Computed values

We ran DSH on YMoN3 (yttrium molybdenum nitride) (space group C2/c) and found that its median ħω of optical transitions is 6.355 eV.
When a S dopant on an O site in Li2O (dilithium oxide) (space group P4_2/mnm) (substituted fraction x = 1/8) is calculated with HSE06 (remark: doubtful), the substitution energy is 2.34 eV.
We ran HSE06 on CaZrP2O8 (space group C2/m) and found that its volume per atom is 13.3 Å³/atom.
When Cl substituting for S in Fe2SSe (space group P4mm) (1 in 8) is calculated with vdW-DF3-opt2 (remark: doubtful), the electronic density of states near the Fermi level (within about 0.4 eV) is 0.674 states/eV per atom.
We ran HSE06+D3(BJ) on Y2I3 (yttrium iodide) (space group C2/m) and found that its calculated maximum gap around the Fermi energy is 0.942 eV and its calculated HOMO-LUMO energy gap ΔEHL is 0.942 eV.
When Cu2ZnGeTe2Se2 (space group Fmm2) is calculated with r²SCAN, the electronic density of states near the Fermi level (within about 0.4 eV) is 0.138 states/eV per atom and the mixing enthalpy with respect to I-42m Cu2ZnGeTe4 and I-42m Cu2ZnGeSe4 is 22.82 meV atom⁻¹.
We ran r²SCAN+rVV10 on MoCrAsP3 (space group Cm) and found that its formation energy per atom is -0.35 eV atom⁻¹.
When a neutral missing Cu atom (next to 8 Pt and 4 Ru) in intermetallic RuPt4Cu2Al (space group P4/mmm) (32-atom host supercell, chemical potentials taken from the elemental phases) is calculated with r²SCAN+D3(BJ), the defect formation energy is 1.57 eV.
When Ba3FeRuO8 (barium iron ruthenium oxide) (space group R3m) is calculated with MS-B86bl, the net magnetic moment μ is 0.41 μB/atom.
When anti-CdI2-type CTa2(11-20) (film 6.2 angstroms in thickness) is calculated with PBEsol, the surface energy per unit area is 3.90 J/m2.
When a (11-20) surface slab of intermetallic NiCuAl3 (≈8-Å-thick layer) is calculated with r²SCAN, the work function Φ is 4.32 eV.
We ran PBEsol on ordered Sr0.5Ca1.5Ge(1 1 0) (space group Pmc2_1) (film 12.8 angstroms in thickness) and found that its electron affinity χ is 2.24 eV.